[r2SCAN+rVV10] monoclinic Mo2Te3Se (Pm, monoclinic): real permittivity ε′ at 633 nm = 15, imaginary dielectric function ε2(633 nm) = 8.8
[r2SCAN+rVV10] In5Bi2Te (Cm): imaginary part of the interband dielectric function at 3 eV = 13, imaginary part of the interband dielectric function at 5 eV = 3.8
[r²SCAN] Ba2MgZn3Sn4 (P-4m2): Ba 5d projected DOS at the Fermi level (states/eV per Ba atom) = 0.18, Zn 3d projected DOS at the Fermi level (states/eV per Zn atom) = 0.008, Sn 5s projected DOS at the Fermi level (states/eV per Sn atom) = 0.040, Sn 5p projected DOS at the Fermi level (states/eV per Sn atom) = 0.37
[r2SCAN+rVV10] orthorhombic La3Bi2Te (Immm, orthorhombic): bulk modulus B0 = 56 GPa
[r²SCAN] tetragonal LaPt2GaAl (P4/nmm, tetragonal): wavelength at the reflectance minimum = 390 nm, dip reflectivity R_dip = 37 %
[r²SCAN] monoclinic Ba2LaNbO6 (C2/m, monoclinic): bulk modulus B0 = 130 GPa
[r2SCAN+U+rVV10] triclinic RbCo2PdBr8 (P-1, triclinic): electron band mass = 7.60 m0
[r²SCAN] tetragonal Sr2Cu4GaGe3 (P-4m2, tetragonal): resistivity–mean free path product along the worst axis = 17.9 ×10⁻¹⁶ Ω m²